DFT results

Within r²SCAN with half a core hole, an O atom (neighbours Ga at 1.82 Å (which has 5 O), In at 2.03 Å (6 O), Zn at 2.25 Å (5 O)) in InGaZnO4 in the amorphous phase (defect-free, quenched sample 5, 1 eV broadening, energy scale calibrated to ZnO's measured peak) (remark: not checked against measurements; a learned potential made the glass) is found to have an O K-edge absorption cross section at the 1st of 2 peaks of 1.06 Mb and an O K-edge absorption cross section at the 2nd of 2 peaks of 0.85 Mb.